{"formula": "W₂Nb", "sg": "Cmmm", "xc": "PBEsol", "density of states within about 0.2 eV of the Fermi energy [states/eV per atom]": 0.439, "direction-averaged ω_p [eV]": 7.528, "bulk resistivity × MFP, directional mean [10⁻¹⁶ Ω m²]": 8.088}
{"formula": "BaCa₃Zn₂", "sg": "P4mm", "xc": "PET-OMAD-S (machine-learned potential)", "V/N [A^3/atom]": 31.6}
{"formula": "lithium arsenide", "sg": "Fm-3m", "xc": "HSE06+BSE", "refractive index at 589 nm including excitonic effects": 3.417, "measured": "Li3As (P63/mmc): refractive index 2.28 (at 589 nm)"}
{"formula": "Ga₃NP₂", "sg": "Pmm2", "xc": "PBEsol", "V/N [A^3/atom]": 16.8}
{"formula": "LaZnAsO", "sg": "R-3m", "xc": "PBEsol", "Debye temperature derived from elastic moduli [K]": 330.6}
{"formula": "Li₂RuGa₃", "sg": "R-3m", "xc": "HSE06", "density of states within about 0.4 eV of the Fermi energy [states/eV per atom]": 0.263}
{"formula": "BaPt₂Zn₂", "sg": "I4/mmm", "case": "at 1 gigapascals", "xc": "PBEsol", "remark": "without LO-TO splitting", "maximum zone-center phonon frequency (no LO-TO splitting) [1/cm]": 177}
{"formula": "Al₅AsSb₄", "sg": "R3m", "case": "[1-100] axis strained uniaxially by +2%", "xc": "r²SCAN", "remark": "without LO-TO splitting", "maximum zone-center phonon frequency (no LO-TO splitting) [1/cm]": 357}